First-principles data

Task: estimate the r2SCAN result for substitutional Y on the Al site at a pure-edge threading dislocation (b = a) in hexagonal AlN (space group P6₃mc, no. 186) (Burgers vector 1/3⟨11-20⟩, line along [0001], glide plane (1-100), core structure: 4 ring, one defect per 10.0 Å of line).
Answer: d_min(Y–X) in bulk, X = any neighboring atom, charge state 0 2.16 angstrom, Löwdin charge of Y in the bulk, charge state 0 1.02 e and relaxation volume Ω_rel in the bulk for charge state 0 12.7 Å^3